Simulation summary

| crystal | space group | system | theory | remark | result |
|---|---|---|---|---|---|
| orthorhombic PdRb2Se2 | #71 | (100) face, 3.8 Å film | r2SCAN | - | mean nearest-neighbour distance 2.763 Å; height difference between the highest and lowest nuclei in the film 2.741 Å; smallest interatomic separation 2.334 Å |
| orthorhombic WTiGe4 | #22 | - | BEEF-vdW | doubtful: it includes the strain energy of another functional's geometry | formation energy per atom -0.07 eV atom⁻¹ |
| monoclinic Al5Ni4Ru | #12 | (110) face, 7.7 Å film | HSE06 | - | average DOS within approximately ±0.2 eV of the Fermi level 0.338 states/eV per atom |
| monoclinic NiCu3Ca4Si8 | #12 | - | PBEsol | - | density 3.738 g/cm3; mean nearest-neighbour distance 2.503 Å; cell parameter a 22.62 Å; b-axis lattice constant 3.873 Å; c 6.734 Å; lattice angle β of the conventional cell 107.2 degrees |
| hexagonal Cu4Hf3Si2 | #189 | substitutional cobalt on the copper site (CoCu) (12-fold site), 1 in 12 | SevenNet-l3i5 (machine-learned potential) | - | ΔE_sub -0.23 eV |
| tetragonal InPd2U2 | #127 | - | PBEsol | - | volume 21.0 Å3/atom |
| monoclinic Hg5BeTe6 | #8 | (010) face, 13.5 Å film | LDA | doubtful: it includes the strain energy of another functional's geometry | surface energy per unit area 0.30 J m-2 |
| rhombohedral Ru3V2Ge2 | #160 | - | r2SCAN | - | volume 14.5 Å3/atom |
| Zr2TaSe6 | R-3 | - | r2SCAN+D3(BJ) | - | volume 24.1 Å3/atom |
| monoclinic B8PAs6Sb | #8 | neutral arsenic monovacancy (VAs) (site 4 of 6), 32-atom cell, from the pure elements | r2SCAN | - | E_f 5.81 eV |
| monoclinic Y6BS5 | #12 | - | SevenNet-l3i5 (machine-learned potential) | - | volume 20.8 Å3/atom |
| tetragonal ZnNbTi2 | #123 | neutral niobium monovacancy (VNb), 32-atom cell, from the pure elements | r2SCAN+D3(BJ) | - | E_f 2.23 eV |
| tetragonal PdPt14Mn | #123 | neutral palladium-on-platinum antisite defect (PdPt) (site 2 of 5), 32-atom cell, from the pure elements | BEEF-vdW | doubtful: it includes the strain energy of another functional's geometry | E_f -0.23 eV |
| rhombohedral zinc hexafluorostannate | #148 | (10-10) face, 7.6 Å film | PBEsol | - | calculated bandgap energy 2.19 eV |
| trigonal Ru2CaO6 | #162 | (11-20) face, 10.4 Å film | r2SCAN+D3(BJ) | - | electron affinity (EA) 5.10 eV |
| tetragonal InHgCl | #139 | substitutional zinc on the indium site (ZnIn), 1 in 10 | HSE06 | doubtful: it includes the strain energy of another functional's geometry | ΔE_sub 0.88 eV |